## corundum (Al2O3), indium replacing aluminum, M_tot = 0 μ_B at q = 0, M_tot = 1 μ_B at q = -1
HSE06 results
remark: one charge is never the lowest (negative U)
charge-state transition level (0/-1) referenced to the VBM: 7.46 eV
charge-state transition level (0/-1) under the CBM: 0.66 eV

## interstitial Co in amorphous GeSe, mean over the most stable site of each cell
DD-PBE0 on r2SCAN geometries results
remark: not checked against measurements; a learned potential made the glass; charge or spin leaves the guest in some cells
charge-state transition level (+2/+1) referenced to the VBM: 0.44 eV

## Ge4SeS3 [P-1, No. 2], boron replacing germanium, ordered alloy, Wyckoff position 2i with 2 S and 1 Se neighbors at an average distance of 2.47 Å
HSE06 results
remark: a lower state may be missing; not checked against measurements
charge-state transition level (+1/-1) referenced to the VBM: 1.08 eV
charge-state transition level (+1/-1) under the CBM: 0.55 eV

## Bi3SbTe6 [R-3m], interstitial Mg, an ordered alloy
HSE06 + a hydrogenic model with r2SCAN's band mass results
remark: a lower state may be missing; spin-orbit coupling matters here, and is left out; this method missed its lab check
charge-state transition level (+2/+1) referenced to the VBM: 0.72 eV
charge-state transition level (+2/+1) under the CBM: 0.00 eV
charge-state transition level (+1/0) referenced to the VBM: 0.72 eV
charge-state transition level (+1/0) under the CBM: 0.00 eV

## 4H-SiC, germanium–boron complex (Ge_Si–B_C), lowest-energy structure taken separately for each charge
DD-r2SCAN results
remark: not checked against measurements
charge-state transition level (0/-1) referenced to the VBM: 0.85 eV
pressure coefficient of ε(0/-1) − EV: 3 meV/GPa
d(EC − ET)/dp, 0/-1 level: 0 meV/GPa

## cubic Y2O3 [Ia-3, No. 206], yttrium vacancy, at the Y site with 6 O neighbors (average distance 2.28 Å), spin moment 1 μB in the -2 charge state and 0 μB in the -3 charge state
HISS results
remark: one charge is never the lowest (negative U); this method missed its lab check
charge-state transition level (-2/-3) referenced to the VBM: 2.22 eV
charge-state transition level (-2/-3) under the CBM: 4.20 eV

## Si2CN4 [Aea2, No. 41], molybdenum interstitial
r2SCAN with HSE06 band edges results
remark: a lower state may be missing; less sure for a partly filled d or f shell; the host's gap may be too narrow
charge-state transition level (+1/0) referenced to the VBM: 2.14 eV
charge-state transition level (+1/0) under the CBM: 3.63 eV
charge-state transition level (0/-1) referenced to the VBM: 3.73 eV
charge-state transition level (0/-1) under the CBM: 2.04 eV

## hafnon (HfSiO4), selenium replacing oxygen
G₀W₀@r2SCAN + r2SCAN relaxation energies results
remark: an unsure finite-size correction; the host's gap may be too narrow; not converged with the cell's size; not checked against measurements
charge-state transition level (+4/+1) referenced to the VBM: 2.12 eV

## Ge, aluminum–aluminum complex (Al_Ge–Al_Ge), M_tot = 1 μ_B at q = -1, M_tot = 0 μ_B at q = -2
HISS results
remark: the pair isn't bound at some charges; this method missed its lab check
charge-state transition level (-1/-2) referenced to the VBM: 0.50 eV
charge-state transition level (-1/-2) under the CBM: 0.56 eV

## rutile SnO2, palladium replacing tin, lowest-energy structure taken separately for each charge
HSE06 results
remark: not checked against measurements
charge-state transition level (+1/0) referenced to the VBM: 0.23 eV
pressure coefficient of ε(+1/0) − EV: -3 meV/GPa
d(EC − ET)/dp, +1/0 level: 58 meV/GPa

## C [Fd-3m, No. 227], oxygen–boron complex (O_C–B_C), lowest-energy structure taken separately for each charge
DD-r2SCAN results
charge-state transition level (+1/0) referenced to the VBM: 1.31 eV
pressure coefficient of ε(+1/0) − EV: 6 meV/GPa
d(EC − ET)/dp, +1/0 level: -1 meV/GPa

## monoclinic HfO2 [P2_1/c, No. 14], lanthanum–carbon complex (La_Hf–C_O), at the O site with 4 Hf neighbors (average distance 2.20 Å), spin moment 1 μB in the 0 charge state and 0 μB in the -1 charge state
HSE06 results
charge-state transition level (0/-1) referenced to the VBM: 3.24 eV
charge-state transition level (0/-1) under the CBM: 2.48 eV

## interstitial Au in amorphous Si3N4, mean over the most stable site of each cell
DD-PBE0 on r2SCAN geometries results
remark: not checked against measurements; a learned potential made the glass; the guest binds to a flaw of the glass in some cells; charge or spin leaves the guest in some cells
charge-state transition level (+2/+1) referenced to the VBM: 0.55 eV

## cubic BAs [F-43m, No. 216], bismuth replacing boron, lowest-energy structure taken separately for each charge
HSEsol results
remark: not checked against measurements
charge-state transition level (+2/+1) referenced to the VBM: 0.57 eV
pressure coefficient of ε(+2/+1) − EV: 0 meV/GPa
d(EC − ET)/dp, +2/+1 level: -6 meV/GPa

## Si, antimony–gold complex (Sb_Si–Au_Si), lowest-energy structure taken separately for each charge
r2SCAN results
remark: the spin is unsure
charge-state transition level (+1/0) referenced to the VBM: 0.16 eV
pressure coefficient of ε(+1/0) − EV: -4 meV/GPa
d(EC − ET)/dp, +1/0 level: -14 meV/GPa

## interstitial Ir atom in organosilicate glass (SiCOH) with a single methyl group per Si, mean over the most stable site of each cell
DD-PBE0 on r2SCAN geometries results
remark: not checked against measurements; the glass is a bond-switching model; this method may prefer other sites
charge-state transition level (+2/+1) referenced to the VBM: 2.17 eV

## β-Si3N4, niobium replacing silicon
r2SCAN with HSE06 band edges results
remark: less sure for a partly filled d or f shell; a charge may not be stable; an unsure finite-size correction; the carriers may be the host's own; the host's gap may be too narrow; this method missed its lab check
charge-state transition level (-3/-4) referenced to the VBM: 5.53 eV
charge-state transition level (-3/-4) under the CBM: 0.24 eV

## InAl3As4 [P-43m, No. 215], tantalum replacing indium, ordered alloy
DD-RSH-CAM results
remark: spin-orbit coupling matters here, and is left out; less sure for a partly filled d or f shell; a charge may not be stable
charge-state transition level (0/-1) referenced to the VBM: 2.23 eV
charge-state transition level (0/-1) under the CBM: 0.03 eV

## zinc-blende GaAs [F-43m], interstitial As, net spin 0 μB at charge +1 and 1 μB at charge 0, in a metastable form at charge 0
HSE06 results
charge-state transition level (+1/0) referenced to the VBM: 1.04 eV
charge-state transition level (+1/0) under the CBM: 0.30 eV

## α-quartz SiO2 [P3221], B on Si's site next to Ge on Si's site, net spin 1 μB at charge -2 and 0 μB at charge -3, in a metastable form at charge -3
DD-r2SCAN results
remark: one charge is never the lowest (negative U); the pair isn't bound at some charges; an unsure charge correction
charge-state transition level (-2/-3) referenced to the VBM: 9.05 eV
charge-state transition level (-2/-3) under the CBM: 1.53 eV

## monoclinic Ga2O3, vacancy–carbon complex (V_O–C_O), O sites with 3 Ga ligands, mean bond length 1.91 Å, and 4 Ga ligands, mean bond length 2.01 Å, net spin moment 0 μB when the charge is 0 and 1 μB when it is -1
HISS results
remark: one charge is never the lowest (negative U); this method missed its lab check
charge-state transition level (0/-1) referenced to the VBM: 4.58 eV
charge-state transition level (0/-1) under the CBM: 0.81 eV

## Ru interstitial within a freestanding 2H-MoS2 monolayer
r2SCAN+rVV10 results
remark: the same atoms are lower as another defect; such values missed their lab check
charge-state transition level (+1/0) referenced to the VBM: 0.26 eV
charge-state transition level (+1/0) under the CBM: 1.51 eV
(+1/0) transition level referenced to vacuum: -5.90 eV
charge-state transition level (0/-1) referenced to the VBM: 2.35 eV
charge-state transition level (0/-1) under the CBM: -0.58 eV
(0/-1) transition level referenced to vacuum: -3.81 eV

## InGaZnO4 [P2/m, No. 10], oxygen–tungsten complex (O_i–W_In), cation-ordered structure, In site coordinated by 6 O, average distance 2.19 Å, total magnetic moment 0 μB for q = +3 and 1 μB for q = +2, metastable configuration for q = +3
r2SCAN results
remark: one charge is never the lowest (negative U); this method missed its lab check
charge-state transition level (+3/+2) referenced to the VBM: 0.63 eV
charge-state transition level (+3/+2) under the CBM: 1.16 eV

## B-Nb2O5 [C2/c], Ir on Nb's site
r2SCAN with HSE06 band edges results
remark: spin-orbit coupling matters here, and is left out; less sure for a partly filled d or f shell; the host's gap is unsure
charge-state transition level (+4/+3) referenced to the VBM: 0.72 eV
charge-state transition level (+4/+3) under the CBM: 3.34 eV
charge-state transition level (+1/0) referenced to the VBM: 1.93 eV
charge-state transition level (+1/0) under the CBM: 2.13 eV